{"formula": "(0001) Mg₃La surface", "sg": "P6₃/mmc", "case": "t_film = 5.2 Å", "xc": "vdW-DF-C09", "WF [eV]": 2.56}